DFT results

formula & space group & functional & remark & energy of mixing from BaHAt and BaHCl in the P4/nmm structure [meV/atom] \\
\hline
Ba$_2$H$_2$AtCl & P4mm & WC & doubtful: it includes the strain energy of another functional's geometry & 29.41 \\
Ba$_4$H$_4$At$_3$Cl & I4mm & WC & doubtful: it includes the strain energy of another functional's geometry & 24.35 \\
Ba$_4$H$_4$AtCl$_3$ & I4mm & optB88-vdW & - & 44.83 \\